Simulation summary

GGA-PBE predicts that the (11-20) AgAu surface [P-6m2] (5.8 Å slab) has a workfunction of 4.56 eV.
r2SCAN+rVV10 predicts that a 2D sheet of O4WZn [C2/c] (2-layer slab) has a cleaving energy of 0.44 J/m2.